Computed values

When an isolated pair of neutral S and I atoms (lowest electronic state found, relative to the separate atoms) is calculated with scalar-relativistic CCSD(T) (remark: not checked against measurements), the energy relative to the separated atoms at R = 1 Å is 154.6 eV, the energy relative to the separated atoms at R = 1.1 Å is 105.9 eV, the energy relative to the separated atoms at R = 1.2 Å is 71.98 eV, the energy relative to the separated atoms at R = 1.3 Å is 47.91 eV, the energy relative to the separated atoms at R = 1.4 Å is 30.94 eV and the energy relative to the separated atoms at R = 1.5 Å is 19.23 eV.
We ran ωB97M-V//ωB97X-D3(BJ) on the gas-phase ion-pair formation e⁻ + LuMe → Lu⁺ + CH3⁻ + e⁻ (remark: not checked against measurements) and found that its 0 K thermochemical threshold energy is 8.41 eV.
When hexagonal tantalum nitride TaN (P-6m2) (WC-type, uniaxial compression along [0001], other stress components relaxed) is calculated with RPBE (remark: past the first instability in r2SCAN), the true stress in compression at 22% strain is 283.1 GPa, the true stress in compression at 24% strain is 317.9 GPa, the true stress in compression at 24.6% strain is 318.3 GPa, the true stress in compression at 25% strain is 319.2 GPa, the true stress in compression at 25.5% strain is 313.4 GPa and the true stress in compression at 26% strain is 242.9 GPa.
When monoclinic TaS3 (P21/m) (r2SCAN cell and atomic positions, with c > a > b) is calculated with r2SCAN (remark: without dispersion, so weakly bound layers or chains may lie too far apart), the average Fermi velocity is 5.66 ×10⁵ m/s.
We ran r2SCAN ΔSCF on a Ga atom (neighbours O at 1.81, 1.82, 1.90 and 1.90 Å; nearest metal Ga at 2.98 Å) in low-density a-InGaZnO4 model with ρ = 5.24 g·cm⁻³ (defect-free, melt-quenched sample 5) (remark: not checked against measurements; a learned potential made the glass) and found that its XPS chemical shift ΔEb of the Ga 2p level relative to its mean in the defect-free film is 0.02 eV.
When HfMoGe (Pnma) (r2SCAN structure, axes b < a < c) is calculated with HSE06, the areal ballistic conductance for transport normal to the (111) plane is 0.280 ×10¹⁵ S/m².
When CF2CO adsorbed on the Ru (0001) facet is calculated with rev-vdW-DF2, the change in zero-point energy upon adsorption is 0.01 eV, the net Bader charge of the adsorbate is -0.84 e, the work function shift on adsorption at 1 adsorbate per 1.02 nm² is 0.32 eV and the wavenumber of the stiffest harmonic adsorbate mode is 1245 cm⁻¹.
When a surface Mo atom (bonded to 2 O and 10 Mo, and to Cl of the adsorbate; 1.1 Å below the adsorbate-free surface's top heavy atom; one of 2 alike) beside intact adsorbed TaCl5 on Mo(110), with half a layer of O in threefold hollows (2×1) (coverage 0.89 per nm²) is calculated with r2SCAN on r2SCAN+rVV10 geometries (remark: at best metastable, as a reacted form is lower), the initial-state Bader charge of Mo (no core hole) is 0.59 e and the net Bader charge of the core-ionized molybdenum atom, core-hole charge included is 0.15 e.
We ran r2SCAN+rVV10//rev-vdW-DF2 on NH2 adlayer on the Si-terminated WSi2(112) surface (tetragonal phase) (A = 1.24 nm²) (remark: not checked against measurements) and found that its E_f per adsorbate at 0.8 nm⁻² (average, referenced to NH3(g) and H2(g)) is -1.18 eV.
We ran PBEsol ΔSCF on r2SCAN+rVV10 geometries on a C atom (bonded to H and 2 C; one of 2 alike) of intact adsorbed NiCp2 on bare RuAl(110) (coverage 1.00 per nm²) (remark: not checked against measurements; partly dissociated, with a bond stretched by over 18%) and found that its shift in C 1s core ionisation energy (binding energy plus adsorbate-free surface work function) relative to carbon attached to 4 H in CH4 gas is -2.19 eV.
We ran HSE06 on a selenium-on-nitrogen substitution (SeN) in β-Si3N4 (N site surrounded by 3 Si atoms averaging 1.74 Å away, m_tot(q = +1) = 0 μB, m_tot(q = 0) = 1 μB, q = 0 not in its ground-state configuration) (remark: one charge is never the lowest (negative U); from an extrapolated curve; such barriers missed their lab check, and real ones can be far lower) and found that its classical thermal barrier for electron capture from the 1D configuration-coordinate model, starting charge state +1 is 0.00 eV, its Marcus activation energy for electron capture by the defect in charge state +1 is 0.01 eV and its Marcus barrier for hole capture in charge state 0 is 1.60 eV.
When Ni diffusion along the Σ9 (114)[1-10] symmetric tilt grain boundary in bcc W is calculated with PBEsol (remark: the same calculation in r2SCAN missed its lab check), the activation energy for migration of the Ni–vacancy pair on W sites along [1-10] is 1.97 eV, the activation energy for migration of the Ni–vacancy pair on W sites along [22-1] is 2.96 eV and the activation energy for migration of the Ni interstitial or interstitialcy along [1-10] is 1.83 eV.
When the gas-phase dissociative electron attachment e⁻ + Nb(NtBu)H3 → NbH3 + NtBu⁻ is calculated with PBE0-D3(BJ)//ωB97X-D3(BJ) (remark: not checked against measurements; a structure keeps a stray imaginary mode), the 0 K thermochemical threshold energy is 5.57 eV.
We ran PBE0-D3(BJ)/SMD//B3LYP-D4 on the cleavage of the Si–F bond in SiF3-F by aqueous NH3 (with 3 extra explicit water molecules and 1 M etchant, via an associative route) (remark: this method missed its lab check; no saddle was found, so a constrained structure stands in for it; in ωB97M-V/SMD it lies below a neighboring minimum, so is no barrier from that side) and found that its relative Gibbs free energy of TS1 (Si-O bond forming and 2 H transfers, 25 °C, separated reactants set to zero) is 32.5 kJ mol⁻¹.
When an O atom (of a hydroxyl; neighbours Ga at 1.99 Å (which has 4 O), In at 2.24 Å (6 O), In at 2.25 Å (6 O); H at 0.988 Å; 0.99 Å from the defect) at interstitial H (charge +1; as a hydroxyl; nearest metals In at 2.6 Å, Ga at 2.6 Å, In at 2.7 Å, Ga at 2.7 Å and Ga at 3.0 Å) in amorphous InGaZnO_x (In/Ga/Zn molar ratio 2/2/1) (spectral broadening 1 eV, measured ZnO peak used as the energy calibration standard) is calculated with r2SCAN with a full core hole (remark: such values missed their lab check; a learned potential made the glass), the O K-edge onset energy (σ = 0.25 Mb) is 534.04 eV, the center of mass of the O K-edge XAS spectrum between 528 and 548 eV is 539.44 eV, the oxygen K-edge absorption peak energy (1st of 2 peaks) is 535.8 eV and the O K-edge NEXAFS peak energy (2nd peak out of 2) is 539.3 eV.
When an In atom (bonded to 5 O; to 6 O without the defect; 2.02 Å from the defect) at an O vacancy (charge +2; the missing O was bonded to 2 In and 1 Zn; nearest metals In at 2.0 Å, In at 2.1 Å, Zn at 2.8 Å, Zn at 3.3 Å and Zn at 3.5 Å) in amorphous indium-zinc oxide (1:1 In:Zn) is calculated with r2SCAN (remark: such values missed their lab check, which had only other elements; a learned potential made the glass), the ¹¹⁵In quadrupolar coupling constant C_Q is -170 MHz and the quadrupole asymmetry parameter η is 0.71.
When HF adsorbed on bare WC(0001), ending in W (coverage 1.14 per nm², intact) is calculated with rev-vdW-DF2 (remark: the same calculation in r2SCAN+rVV10 missed its lab check), the binding energy to the surface (negative if bound) is -0.37 eV.
We ran r2SCAN+rVV10 on Sr-doped, O-deficient tetragonal HfO2 (P42/nmc) with Sr on 3.12% of cation sites and compensating vacancies on 1.56% of O sites (unstressed, disorder represented by a single Hf31SrO63 quasirandom cell) (remark: the tetragonal cell is distorted, and is tetragonal only on average; the atoms moved further after the cell was relaxed, which leaves some stress) and found that its Born effective charge Z* of Sr (average) is 2.60 e, its Born effective charge Z* of Hf (average) is 5.20 e and its Born effective charge Z* of O (average) is -2.60 e.
When V_O near the Al2O3/4H-SiC(0001) interface (0.5 Å into the amorphous Al2O3 from interface 2, the C face, (000-1), of 4H-SiC against Al2O3, at a site bonded to 1 Al + 1 C) is calculated with r2SCAN (remark: one site in one model; one charge is only metastable; the same calculation in HSE06 missed its lab check), the defect level (+1/0) above EV of 4H-SiC is -0.26 eV.
When the aqueous cleavage of the Si-N bond of Si(SiH3)(NH2)2-NHSiH3 (a cluster model of silicon-rich nitride) by water (associative pathway in pure water, 3 extra explicit H2O) is calculated with r2SCAN-D4/SMD//B3LYP-D4 (remark: this method missed its lab check), the ΔG of the reactant complex vs. separated reactants (25 °C) is 9.5 kJ mol⁻¹, the Gibbs free energy of the first transition state (Si-O bond formation) relative to the separated reactants at 25 °C is 62.1 kJ mol⁻¹, the relative Gibbs energy of intermediate 1 (adduct, 25 °C, separated reactants = 0) is -14.7 kJ mol⁻¹, the relative free energy of the second transition structure (H transfer) at 25 °C, with the sum of the isolated reactants set to zero is 17.0 kJ mol⁻¹, the relative free energy at 25 °C of the adduct formed as the second intermediate, with the sum of the isolated reactants set to zero is 17.8 kJ mol⁻¹ and the relative Gibbs energy of intermediate 3 (adduct, 25 °C, separated reactants = 0) is 2.7 kJ mol⁻¹.
When an additional H atom in a-Ti35Al15N50 (single structural model, most stable position, neighboring titanium atoms at 1.86, 1.89, 1.89 and 1.94 Å, no zero-point correction) is calculated with PBEsol on rescaled r2SCAN geometries (remark: not checked against measurements; a learned potential made the glass), the dissolution energy per atom from gaseous H2 at the most stable site is -0.64 eV.
We ran unimolecular rate theory on CCSD(T)//PBE0-D3(BJ) on gaseous CHCF (10 Pa in N2 carrier gas at 100 Pa) (remark: the same calculation in ωB97M-V missed its lab check on main-group rates; faster routes may be missing) and found that its log₁₀ k_uni,tot (s⁻¹), upper bound for one-step decomposition at T = 100 °C is -60.5, its log₁₀ k_uni,tot (s⁻¹), upper bound for one-step decomposition at T = 200 °C is -44.9, its log₁₀ k_uni,tot (s⁻¹), upper bound for one-step decomposition at T = 300 °C is -34.8 and its log₁₀ k_uni,tot (s⁻¹), upper bound for one-step decomposition at T = 400 °C is -27.8.
When the etch step (*Si)2(*SiH)SiF + H2O(g) → (*Si)(*SiH)SiF(OH) + *SiH (H2O breaking the Si-Si back bond) on Si(100)(2×1)-H, one H atop each dimer atom (cell area 1.18 nm²) is calculated with r2SCAN+rVV10, the interatomic Si-O distance in the activated complex (bond made by the reaction) is 1.81 angstrom, the interatomic Si-H distance in the activated complex (bond made by the reaction) is 1.93 angstrom, the r(O-H) at the TS, bond broken is 1.11 angstrom, the Si···Si separation in the transition state, a bond that is broken is 3.05 angstrom and the lower bound on the barrier's imaginary frequency along the reaction coordinate at the transition state is 616 cm⁻¹.
When PtIn (C2/m) (r2SCAN structure, axes b < c < a) is calculated with HSE06 + Boltzmann transport with a constant relaxation time (remark: the same calculation in r2SCAN missed its lab check on Hall coefficients for a constant mean free path; so anisotropic that a polycrystal's value can lie far from the mean), the orientation-averaged normal Hall coefficient at 295 K (low field, negative for n-type conduction) is 1.55 ×10⁻¹⁰ m³/C.